{"formula": "Al₂Au₂Sr", "sg": "P4/nmm", "xc": "r2SCAN meta-GGA", "density of states at the Fermi level [per eV per atom]": 0.45}
{"formula": "Ba₂GaRh₂", "sg": "R3̄m", "xc": "r²SCAN+rVV10", "remark": "elastically unstable", "elastic constant C11 [GPa]": 72.5, "elastic constant C12 [GPa]": 18.4, "elastic constant C13 [GPa]": 5.0, "elastic constant C33 [GPa]": 28.7, "elastic constant C44 [GPa]": -1.7, "elastic constant C14 [GPa]": 0.5}
{"formula": "AgBr₆K₂Rb₃", "sg": "C2/m", "xc": "r²SCAN+rVV10", "cell volume per atom [A^3/atom]": 34.9}
{"formula": "Au₃Hf₂Ru", "sg": "P4mm", "xc": "r2SCAN meta-GGA", "avg. Bader charge (Hf) [e]": 1.80, "avg. Bader charge (Ru) [e]": -0.81, "avg. Bader charge (Au) [e]": -0.93}
{"formula": "Mg3Zr2", "sg": "R-3m", "xc": "r2SCAN meta-GGA", "bulk modulus B [GPa]": 55}
{"formula": "AsFRaZn", "sg": "P4/nmm", "xc": "r2SCAN meta-GGA", "distance between the nearest zinc and arsenic atoms [Å]": 2.59, "distance between the nearest radium and fluorine atoms [Å]": 2.71}
{"formula": "SbSc₄Te₃", "sg": "Cmmm", "xc": "r²SCAN+rVV10", "reflectance (λ = 450 nm) [%]": 30, "reflectance (λ = 550 nm) [%]": 26, "reflectance (λ = 633 nm) [%]": 26, "reflectance (λ = 650 nm) [%]": 26}
{"formula": "Pr2Cu2Cd", "sg": "C2/m", "xc": "r2SCAN meta-GGA", "L* value": 78, "a* value": 2, "b* (CIELAB color)": 10, "C*": 10}
{"formula": "CuNb₂Ni₃", "sg": "P6₃/mmc", "xc": "r2SCAN meta-GGA", "reflectance (λ = 450 nm) [%]": 57, "reflectance (λ = 550 nm) [%]": 63, "reflectance (λ = 633 nm) [%]": 67, "reflectance (λ = 650 nm) [%]": 67}
{"formula": "CoF₅Mg", "sg": "Immm", "xc": "r²SCAN+U shifted to the HSE06 gap", "n_a(589 nm)": 1.52, "index of refraction for b-polarized light (589 nm)": 1.52, "n_c(589 nm)": 1.56}
{"formula": "B₂Fe₇Y₃", "sg": "R3̄m", "xc": "r2SCAN meta-GGA", "B-site V_zz [×10²¹ V/m²]": -0.23, "η of the EFG at B": 0.00, "magnitude of e²qQ/h at the B site [MHz]": 0.225, "highest-frequency B NQR line [MHz]": 0.113}
{"formula": "Mn₅SiV₆", "sg": "Immm", "xc": "r2SCAN meta-GGA", "site-projected magnetic moment of Si [μ_B]": -0.04}
{"formula": "LiMn3Br8", "sg": "R-3m", "xc": "r²SCAN+U+rVV10", "saturation magnetisation μ_0M_s [T]": 0.53, "spin polarization ratio at the Fermi level [%]": 100}
{"formula": "C₂SZnZr₄", "sg": "P6̄m2", "xc": "r2SCAN meta-GGA", "⟨V_Bader⟩(Zr) [Å³]": 13.6, "⟨V_Bader⟩(Zn) [Å³]": 25.2, "⟨V_Bader⟩(C) [Å³]": 14.9, "⟨V_Bader⟩(S) [Å³]": 21.0}
{"formula": "BaMnO₆Po", "sg": "P312", "xc": "r²SCAN shifted to the HSE06 gap", "refractive index for 589 nm light polarised normal to the c axis": 2.27, "n_c(589 nm)": 2.06}
{"formula": "AgF₄Y", "sg": "I4₁/amd", "xc": "HSE06 hybrid DFT", "calculated minimum vertical gap between the valence and conduction bands [eV]": 4.67, "calculated E_g (with SOC) [eV]": 4.58}
{"formula": "Fe₁₀LaY", "sg": "Pmmm", "xc": "r2SCAN meta-GGA", "La 5d PDOS at E_F (states/eV/La atom)": 0.56, "La 4f PDOS at E_F (states/eV/La atom)": 0.051, "Y 4d PDOS at E_F (states/eV/Y atom)": 0.43, "Fe 3d PDOS at E_F (states/eV/Fe atom)": 0.66}
{"formula": "Ba₅Mg₁₈Si₁₃", "sg": "P6̄2m", "xc": "r2SCAN meta-GGA", "Ba 5d PDOS at E_F (states/eV/Ba atom)": 0.27, "Si 3p PDOS at E_F (states/eV/Si atom)": 0.081}
{"formula": "AuGaMn", "sg": "Immm", "xc": "r2SCAN meta-GGA", "net magnetic moment μ [μB per atom]": 0.00}
{"formula": "Pd₃Ti₂", "sg": "C2/m", "xc": "r2SCAN meta-GGA", "titanium 3d occupation number per atom": 2.8, "E_F-referenced center of mass of the occupied Ti 3d partial DOS [eV]": -2.06, "palladium 4d occupation number per atom": 9.2, "E_F-referenced center of mass of the occupied Pd 4d partial DOS [eV]": -3.66}
{"formula": "As₃Ba₃Sn", "sg": "Pnma", "xc": "r²SCAN+rVV10", "avg. Bader charge (Ba) [e]": 1.31, "avg. Bader charge (Sn) [e]": 0.37, "avg. Bader charge (As) [e]": -1.43}
{"formula": "Li₃Te₄U", "sg": "P2/c", "xc": "r²SCAN+rVV10", "absolute value of the spin moment μ_S at the U site (SOC included) [μ_B]": 1.53}
{"formula": "CoN₃Sr₃", "sg": "P6₃/m", "xc": "r2SCAN meta-GGA", "⟨V_Bader⟩(Sr) [Å³]": 19.6, "⟨V_Bader⟩(Co) [Å³]": 14.8, "⟨V_Bader⟩(N) [Å³]": 19.6}
{"formula": "AlHf₂Zn₃", "sg": "P6₃/mmc", "xc": "r2SCAN meta-GGA", "Zn–Zn nearest-neighbor distance [Å]": 2.50, "distance between the nearest zinc and aluminum atoms [Å]": 2.61, "distance between the nearest hafnium and zinc atoms [Å]": 3.00}
{"formula": "GeNi₈", "sg": "I4/mmm", "xc": "r2SCAN meta-GGA", "saturation magnetisation μ_0M_s [T]": 0.50, "spin polarization ratio at the Fermi level [%]": -51}
{"formula": "GaMn₅V₆", "sg": "Immm", "xc": "r2SCAN meta-GGA", "saturation magnetisation μ_0M_s [T]": 0.033, "spin polarization ratio at the Fermi level [%]": 33}
{"formula": "F₈NaSr₂Y", "sg": "I4̄m2", "xc": "r2SCAN meta-GGA", "Na-site V_zz [×10²¹ V/m²]": -0.193, "η of the EFG at Na": 0.00, "magnitude of e²qQ/h at the Na site [MHz]": 0.485, "highest-frequency Na NQR line [MHz]": 0.243, "Y-site V_zz [×10²¹ V/m²]": -0.199, "η of the EFG at Y": 0.00}
{"formula": "PtSiS", "sg": "P213", "xc": "r2SCAN meta-GGA", "E above hull [meV atom⁻¹]": 36, "E_coh per atom [eV per atom]": 5.23, "crystallographic density D_x [g/cm3]": 8.65, "E_form (SOC) [eV per atom]": -0.781}
{"formula": "Zr6CrBi2", "sg": "P-62m", "xc": "r2SCAN meta-GGA", "saturation magnetisation μ_0M_s [T]": 0.16, "spin polarization ratio at the Fermi level [%]": 21}
{"formula": "Al₃C₃Ta₄W₂", "sg": "C2/c", "xc": "r2SCAN meta-GGA", "E_f [eV per atom]": -0.41}
{"formula": "Cu2MgO3", "sg": "Pmmn", "xc": "r2SCAN meta-GGA", "hole mass along the a-axis [m_e]": 0.54, "m_h* along b [m_e]": 15, "c-axis hole effective mass [m_e]": 39}
{"formula": "MoNa₂O₆Se", "sg": "P2₁3", "xc": "r²SCAN shifted to the HSE06 gap", "photon energy at which the direct absorption coefficient reaches 10 μm⁻¹ [eV]": 5.17, "α_direct at λ = 589 nm [per μm]": 0.00, "ideal solar conversion efficiency of a 0.5 micron thick PV cell without phonon-assisted absorption [%]": 0.0}